Calculated properties

Q: What does transition-state theory on r2SCAN+rVV10 (no better than guessing on published processes) give for the initial uptake of (tert-butyl)phosphine with no inhibitor on (2×1)-reconstructed Si0.5Ge0.5(100) with every dimer atom capped by one Cl, versus a-SiO2 bearing 4.1 OH nm⁻² (at 10 Pa precursor) (remark: this method missed its lab check on sticking probabilities; first steps on ideal surfaces, not a film's selectivity; one patch of a glass that a learned potential made; the limits are for a further step that takes 1 s or no time; the slab has a lower form; this approach missed its lab check on selectivity; uptake on Cl-terminated SiGe may be too low; uptake on SiO2 may be too low)?
A: The lower bound on log10 of the ratio of the uptake rate on Cl-terminated SiGe to that on SiO2 at 400 °C is 10.6, the lower bound on log10 of the ratio of the uptake rate on Cl-terminated SiGe to that on SiO2 at 500 °C is 9.4, the lower bound on log10 of the ratio of the uptake rate on Cl-terminated SiGe to that on SiO2 at 600 °C is 8.5, the upper bound on log₁₀[r_uptake(Cl-terminated SiGe)/r_uptake(SiO2)] at T = 400 °C is 12.6, the upper bound on log₁₀[r_uptake(Cl-terminated SiGe)/r_uptake(SiO2)] at T = 500 °C is 11.1 and the upper bound on log₁₀[r_uptake(Cl-terminated SiGe)/r_uptake(SiO2)] at T = 600 °C is 10.0.